Calculated properties

[r2SCAN meta-GGA] ZrSiC₂ (#156), -0.8% biaxial strain in the (0001) plane: calculated smallest direct gap = 1.196 eV